Computed values

ordered PtS0.25Se1.75 (space group P3m1, #156); HSE06+D3(BJ) (remark: doubtful: it relaxed to a cell whose proportions differ from the given one's by over 8%); density of electronic states g(E) within roughly 0.4 eV on either side of the Fermi level 0.153 states/eV per atom
Bi3Ca5O12 (space group P-62m, #189), neutral vacant O site (3-fold site), 40-site supercell; WC; density of electronic states g(E) within roughly 0.4 eV on either side of the Fermi level 0.116 states/eV per atom